According to r²SCAN, V3Re3RuSi (space group R-3m) (nonmagnetic calculation) has a ΔEf of -0.43 eV atom⁻¹.

According to r²SCAN, BaTh2PN5 (space group I4/mcm) has a ΔEf of -1.50 eV atom⁻¹.

At the r²SCAN level, Y2Ni3Ir (space group R-3m) shows a ΔEf of -0.53 eV atom⁻¹.

At the r²SCAN level, Li2PdBi2 (space group P2_1/c) shows a ΔEf of -0.39 eV atom⁻¹.